Al(N(CH3)2)3 adsorbed on Al-terminated RuAl(100) precovered with 11.2 F per nm², surface cell area 1.61 nm²
functional: RPBE//rev-vdW-DF2
remark: the same calculation in rev-vdW-DF2 missed its lab check on clean surfaces; the layer rearranges into a higher form than its reference, and a lower one may exist; the search may have missed a lower arrangement of the layer
adsorption energy E<sub>ads</sub> (negative = bound): -0.62 eV

Si<sub>2</sub>H<sub>6</sub> on Si-terminated tetragonal WSi<sub>2</sub>(112) with 9.6 CO nm⁻² preadsorbed, surface cell area 1.24 nm²
functional: optB88-vdW//rev-vdW-DF2
remark: the same calculation in rev-vdW-DF2 missed its lab check on clean surfaces; the surface itself rearranges; the layer rearranges into a lower form than its reference; an adsorbed state may be short-lived; the layer has a lower arrangement that the search missed; the search may have missed a lower arrangement of the layer; may include a further rebuilding of the surface; the layer is metastable
adsorption energy E<sub>ads</sub> (negative = bound): -0.53 eV
change in adsorption energy relative to the clean surface (positive = weaker binding): -0.07 eV

acetylacetone (enol) adsorbed on bare α-Al2O3(1-102), coverage 0.82 per nm², intact
functional: rev-vdW-DF2//r²SCAN+rVV10
remark: at best metastable, as a reacted form is lower in r2SCAN+rVV10
adsorption energy (negative if bound): -1.81 eV

PF3 adsorbed on Si-terminated IrSi(011) (axes b < a < c) precovered with 16.5 Si per nm², 1.57 nm² cell
functional: rev-vdW-DF2
remark: this method missed its lab check on clean surfaces
adsorption energy E<sub>ads</sub> (negative = bound): -0.31 eV

SiH<sub>2</sub>Cl<sub>2</sub> adsorbed on the Si-terminated (10-12) face of NbSi<sub>2</sub> after preadsorption of 7.8 CH<sub>3</sub> species per nm², surface cell area 1.53 nm²
functional: optB88-vdW//rev-vdW-DF2
remark: the same calculation in rev-vdW-DF2 missed its lab check on clean surfaces; the surface itself rearranges; it may split as it lands; may include a further rebuilding of the surface
adsorption energy E<sub>ads</sub> (negative = bound): -0.46 eV

aniline adsorbed on AlN(10-10), with one F on each top Al and one H on each top N, molecular adsorption, coverage 1.08 nm⁻²
functional: RPBE-D3//r²SCAN+rVV10
remark: not checked against measurements
adsorption energy (negative if bound): -0.77 eV

Si2H6 adsorbed on Rh(211) precovered with 1.7 acac per nm², 1.78 nm² cell, acac: acetylacetonate
functional: r²SCAN+rVV10//rev-vdW-DF2
remark: the same calculation in rev-vdW-DF2 missed its lab check on clean surfaces; it may split as it lands; the slab's lower magnetic state isn't used
adsorption energy E<sub>ads</sub> (negative = bound): -0.37 eV

HfCp2Cl2 adsorbed on hydroxylated monoclinic ZrO2(-111), with 4.5 bridging OH per nm², molecular adsorption, coverage 0.75 nm⁻²
functional: rev-vdW-DF2//r²SCAN+rVV10
remark: not checked against measurements; partly dissociated, with a bond stretched by over 18%; at best metastable, as a reacted form is lower in r2SCAN+rVV10; a bond of the surface opens
adsorption energy (negative if bound): -1.33 eV

Ru(C6H6)(tmm) adsorbed on Ru(0001) precovered with 10.1 H per nm², 1.59 nm² cell, tmm: trimethylenemethane
functional: rev-vdW-DF2
remark: this method missed its lab check on clean surfaces; the search may have missed a lower arrangement of the layer
adsorption energy E<sub>ads</sub> (negative = bound): -1.49 eV
change in adsorption energy relative to the clean surface (positive = weaker binding): 0.25 eV

Al(CH3CH(CH2)CH3)2(Me-amd) adsorbed on Al/Cu-terminated η2-CuAl(001) (axes b < c < a), Me-amd: N,N'-dimethylacetamidinate
functional: rev-vdW-DF2
remark: this method missed its lab check; some starts fell apart, so it may be short-lived
adsorption energy E<sub>ads</sub> (negative = bound): -2.01 eV
E<sub>f</sub> (vs. Al(s), CH<sub>4</sub>(g), NH<sub>3</sub>(g), H<sub>2</sub>(g)): 6.43 eV

Al(CH<sub>3</sub>)<sub>3</sub> on Al/Rh-terminated RhAl(110) with 3.0 preadsorbed CH<sub>2</sub>CHCH<sub>2</sub> per nm², surface cell area 1.01 nm²
functional: RPBE//rev-vdW-DF2
remark: the same calculation in rev-vdW-DF2 missed its lab check on clean surfaces
adsorption energy E<sub>ads</sub> (negative = bound): 0.47 eV
change in adsorption energy relative to the clean surface (positive = weaker binding): 0.89 eV

Ni(CO)4 adsorbed on Al/Ni-terminated NiAl(110) precovered with 10.7 H per nm², 0.94 nm² cell
functional: optB88-vdW//rev-vdW-DF2
remark: the same calculation in rev-vdW-DF2 missed its lab check on clean surfaces; the layer rearranges into a higher form than its reference, and a lower one may exist
adsorption energy E<sub>ads</sub> (negative = bound): -0.95 eV
change in adsorption energy relative to the clean surface (positive = weaker binding): 0.71 eV